{"formula": "Sr5Ga9", "sg": "R-3m", "case": "Y incorporated on the Sr sublattice (16-fold site), 1 in 10", "xc": "SOGGA", "density of states within about 0.4 eV of the Fermi energy [states/eV per atom]": 0.403}
{"formula": "SrLa2InN", "sg": "P2/m", "case": "Fe substituting for In, 1 in 6", "xc": "r2SCAN meta-GGA", "density of states within about 0.4 eV of the Fermi energy [states/eV per atom]": 0.399}
{"formula": "TiNb2C2", "sg": "C2/c", "case": "Ag incorporated on the Ti sublattice, 1 in 6", "xc": "r2SCAN+SOC", "density of states within about 0.4 eV of the Fermi energy [states/eV per atom]": 0.441}
{"formula": "Ba3FeSb2O6", "sg": "P-3m1", "xc": "vdW-DF", "remark": "not the ground state", "density of states within about 0.4 eV of the Fermi energy [states/eV per atom]": 0.421, "spin polarization around the Fermi energy [%]": -46.42, "largest local spin magnetic moment μ_spin [μ_B]": 3.510}